formula & space group & functional & remark & formation energy referenced to the P3m1 phases of HgAsP and HgSbP [meV atom⁻¹] \\
\hline
trigonal Hg$_{3}$SbAs$_{2}$P$_{3}$ & P31m & DFT-LDA & doubtful: it includes the strain energy of another functional's geometry & 5.221 \\
trigonal Hg$_{3}$Sb$_{2}$AsP$_{3}$ & P31m & HSE06+D3(BJ) & doubtful: it includes the strain energy of another functional's geometry & 4.097 \\